First-principles data

According to RPBE//r2SCAN+rVV10, the reaction AlI2* + F* → Al vacancy + AlFI2(g) at a top Al atom (originally bonded to 5 F) on α-AlF3(01-12) at its fivefold site (1.92 nm² cell) (remark: not checked against measurements; a state may be metastable) has a desorption energy of the etch product of 1.04 eV. At the r2SCAN+rVV10 level, one Ni atom on defect-free freestanding single-layer 1T-PtSe$_2$ (at the saddle point for penetration through the sheet) shows a distance from the sheet's mid-plane of 0.00 Å, a Bader charge of Ni of 0.55 e, a Hirshfeld moment of Ni of 0.85 μB, a net spin moment of 0 μB, a shortest Ni-Se distance of 2.26 Å and a shortest Ni-Pt distance of 2.34 Å. According to rev-vdW-DF2, the surface reaction HCOOH_ads → HCO_ads + OH_ads on Mo(110) with a F precoverage of 10.7 × 10¹⁴ atoms/cm² (in-plane cell area 1.12 nm²) (remark: this method missed its lab check on clean surfaces' barriers; the layer has a lower arrangement that the search missed; the barrier may be too high, as the path starts above the reactants' lowest state; the layer rearranges into a higher form than its reference, and a lower one may exist; any barrier to entering the layer is left out) has an energy of the transition state relative to the gas-phase reactant of -0.89 eV. According to transition-state theory on rev-vdW-DF2//r2SCAN+rVV10, the reaction Si2H6 → SiH2(SiH3)* + H* on a-Al$_2$O$_3$ slab with 7.2 surface OH per nm² (1.11 nm² slab cell, gas phase at 10 Pa) (remark: this method missed its lab check on sticking probabilities; a lower path may exist; a product has no bond to the surface, and might desorb; includes a surface proton's move; one patch of a glass that a learned potential made; the product can fall back, so it assumes a further step that takes 1 s; the saddle may be that of another motion; the slab has a lower form; with estimated vibrations) has a log10 of the net rate per site in s⁻¹, ignoring competing reactions (150 °C) of -10.8, a log10 of the net rate per site in s⁻¹, ignoring competing reactions (250 °C) of -11.2, a log10 of the net rate per site in s⁻¹, ignoring competing reactions (350 °C) of -11.5 and a log10 of the net rate per site in s⁻¹, ignoring competing reactions (450 °C) of -11.8. According to r2SCAN with semicore states, a Zn atom (bonded to 4 O at 1.93 to 2.00 Å) (the lower in coupling of 2 such) in amorphous In-Ga-Zn oxide (In:Ga:Zn = 4:2:3) (defect-free, quenched sample 3) (remark: such values missed their lab check; a learned potential made the glass) has a quadrupole coupling C_Q of ⁶⁷Zn of -10.2 MHz. According to HSE06 (relaxed in HSE06), O interstitial in 3:1:2 (In:Ga:Zn) amorphous In-Ga-Zn oxide (peroxide dumbbell when relaxed at charge 0, O–In 2.12/2.20 Å at one end, O–Zn 2.03 Å and O–In 2.19/2.27 Å at the other) (remark: a learned potential made the glass; not checked against measurements, and a related check on crystals missed; one site in one model) has an effective correlation energy U of -0.15 eV. At the scalar-relativistic Hartree-Fock level, a pair of neutral Be and Ni atoms in vacuum (lowest state found, E(AB) − E(A) − E(B)) (remark: not checked against measurements) shows an interaction energy (0.8 Å apart) of 48.04 eV, an interaction energy (0.9 Å apart) of 29.77 eV, an interaction energy (1 Å apart) of 19.51 eV, an interaction energy (1.1 Å apart) of 13.59 eV, an interaction energy (1.2 Å apart) of 10.01 eV and an interaction energy (1.3 Å apart) of 7.192 eV. According to LAK on r2SCAN geometries, an O atom (bonded to 3 Ga; 2.74 Å from the defect) at an O vacancy holding one H (charge -1; as H on metal; the missing O was bonded to 3 Ga; nearest metals Ga at 1.3 Å, Ga at 1.6 Å, Ga at 2.6 Å, Ga at 3.5 Å and Ga at 3.5 Å) in glassy Ga$_2$O$_3$ (remark: such values missed their lab check; a learned potential made the glass; metals trap two of the electrons, and in HSE06 such forms are almost never as stable as charge +1) has a quadrupole coupling C_Q of ¹⁷O of 6.13 MHz. According to binary-encounter-Bethe (BEB) theory on Hartree-Fock orbitals with an ωB97M-V threshold, gaseous GaMe3(NCMe) (name: (acetonitrile)trimethylgallium) (remark: not checked against measurements) has a total electron-impact ionization cross section at 10 eV of 0.515 Å², a total electron-impact ionization cross section at 12 eV of 1.24 Å², a total electron-impact ionization cross section at 15 eV of 2.95 Å², a total electron-impact ionization cross section at 20 eV of 7.02 Å², a total electron-impact ionization cross section at 30 eV of 12.9 Å² and a total electron-impact ionization cross section at 50 eV of 17.8 Å². According to HISS, hydrogen interstitial in melt-quenched amorphous InGaZnO$_4$ (270 K/ps) (168-atom supercell, sample 8) (remark: a learned potential made the glass; not checked against measurements) has a transition level below conduction band (+1/-1, between each charge's most stable site, counting only the hydride at -1) of -0.54 eV and a transition level below conduction band (+1/-1, between each charge's most stable site) of -0.06 eV. According to transition-state theory on rev-vdW-DF2//r2SCAN+rVV10, the ligand transfer F* + HCl → Cl* + HF, which hands Cl to a top Zr atom (originally bonded to 6 F) on β-ZrF4(100) (1.54 nm² cell) (remark: r2SCAN+rVV10 missed its lab check on barriers; a barrierless path may exist; the products lie above the transition state) has a log10 of the rate of crossing the barrier in s⁻¹ (from the gas at 1 Torr, per free site, 150 °C) of 1.7, a log10 of the rate of crossing the barrier in s⁻¹ (from the gas at 1 Torr, per free site, 250 °C) of 1.8, a log10 of the rate of crossing the barrier in s⁻¹ (from the gas at 1 Torr, per free site, 350 °C) of 1.9, a log10 of the rate constant of crossing the barrier in s⁻¹ (from the adsorbed state, 150 °C) of 7.1, a log10 of the rate constant of crossing the barrier in s⁻¹ (from the adsorbed state, 250 °C) of 8.1 and a log10 of the rate constant of crossing the barrier in s⁻¹ (from the adsorbed state, 350 °C) of 8.9. At the G₀W₀@r2SCAN + r2SCAN relaxation energies level, interstitial palladium in alpha-quartz SiO$_2$ in P3$_2$21, No. 154 (remark: a lower state may be missing; less sure for a partly filled d or f shell; the host's gap may be too narrow; not converged with the cell's size; not checked against measurements) shows a transition level above valence band (+1/0) of 5.59 eV, a transition level above valence band (0/-1) of 8.11 eV and a transition level above valence band (-1/-2) of 8.23 eV. At the ωB97M-V/SMD//B3LYP-D4 level, the second intermediate in the aqueous cleavage of the Si-O bond of Si(OH)3-OAl(OH)3⁻ (a cluster model of a silicate of Al) by acid hydrolysis with H3O⁺ (3 further explicit waters, etchant at 1 mol/L, associative path; at this point: adduct) shows a Si-O Wiberg bond order (bond to the leaving group) of 0.42, an intrinsic atomic orbital charge on the central Si of 1.88 e and an intrinsic atomic orbital charge on the leaving O of -0.88 e. According to DFT-r2SCAN, interstitial hydrogen next to an aluminum substitutional on hafnium in monoclinic HfO$_2$ (charge -2, C1 symmetry, local vibrational mode: the 3rd highest of 3) has a harmonic wavenumber of 991 cm-1. According to r2SCAN+rVV10//rev-vdW-DF2, HF* dissociation into F* and H* on CO-covered Ru(0001) (CO coverage 3.9 nm⁻²) (in-plane cell area 1.02 nm²) (remark: the same calculation in rev-vdW-DF2 missed its lab check on clean surfaces' barriers; it binds differently on the clean surface) has an energy of the transition state less that on the clean surface, both relative to the gas of -0.04 eV. At the RPBE//rev-vdW-DF2 level, CH$_3$C(CH$_3$)NCCH$_2$(ads) on NiSi$_2$(111) with Si termination (remark: the same calculation in rev-vdW-DF2 missed its lab check) shows a formation energy (against CH4(g), NH3(g) and H2(g)) of 6.56 eV. According to rev-vdW-DF2 on r2SCAN+rVV10 geometries, single Sc atom on Se-deficient freestanding monolayer 1H-WSe$_2$, one Se atom removed from the top surface (remark: the same calculation in r2SCAN+rVV10 missed its lab check) has a binding energy (at its deepest site, against the free atom, positive if bound) of 4.67 eV, an energy relative to the free atom (at the transition state for passing through) of -0.38 eV, an energy relative to an adatom on the pristine sheet (at its deepest site) of -3.18 eV and an energy relative to an adatom on the pristine sheet (at the transition state for passing through) of 1.11 eV. According to DFT-r2SCAN, interstitial tungsten in B$_4$C in Cm, No. 8 (remark: the spin is unsure; a lower state may be missing) has a unpaired electrons (charge +2) of 0.0, a unpaired electrons (charge +1) of 1, a unpaired electrons (charge 0) of 0.0, a unpaired electrons (charge -1) of 1, a unpaired electrons (charge -2) of 0.0 and a unpaired electrons (charge -3) of 1. At the optB88-vdW//r2SCAN+rVV10 level, Mo(CO)6 adsorbed on a full inhibitor layer of benzotriazole (bound by benzotriazole → C6H5N3*; 2.0 per nm²), less one molecule per cell, on bare W(110) (1.48 nm² cell) (remark: not checked against measurements) shows a molecular adsorption energy (negative if bound) of -0.56 eV. According to ωB97M-V//ωB97X-D3(BJ), gaseous PI⁻ (anion of: phosphorus monoiodide) has a ground-state spin multiplicity of 2. At the PBE0-D3(BJ) level, gaseous Mg(NMe2)2 shows a dipole moment of 0.03 D, a HOMO energy of -5.43 eV, a calculated HOMO-LUMO gap of 4.47 eV, a zero-point energy of 424.4 kJ/mol, a standard entropy at 298 K of 411 J/(mol K) and a harmonic wavenumber of the strongest infrared band of 2933 cm-1. At the TASK on r2SCAN geometries level, 3C-SiC (F-43m) with In on 1.56% of the Si sites (7.6×10²⁰ cm⁻³) (periodic array of neutral dopants, at the undoped r2SCAN lattice, no spin-orbit coupling) (remark: not checked against measurements; its carriers are neither clearly free nor bound; the valence band edge is ill-defined) shows a calculated mean energy of the majority-spin impurity band in the gap (above the valence band edge) of 0.05 eV, a calculated bottom of the majority-spin impurity band in the gap (above the valence band edge) of -0.03 eV, a calculated top of the majority-spin impurity band in the gap (above the valence band edge) of 0.13 eV, a filling of the majority-spin impurity band in the gap of 95 %, a share on In of the majority-spin impurity band in the gap of 9 % and a share on In's neighbors of the majority-spin impurity band in the gap of 23 %. According to DFT-r2SCAN, an additional O atom in a-W$_4$N (arithmetic mean over the sampled cells, lowest-energy position) (remark: a most stable site has a host atom moved to another place, and a lower one may have been missed; a learned potential made the glass) has a distance from O to the nearest host atom of 2.05 Å and a coordination number of O of 4. According to ωB97M-V//ωB97X-D3(BJ), the dipolar dissociation (DD) channel e⁻ + Ta(SH)$_2$ → [SH]⁻ + [Ta(SH)]⁺ + e⁻ (gas phase) (remark: not checked against measurements; a ground state's spin is unsure) has a thermochemical threshold energy at 0 K of 8.99 eV.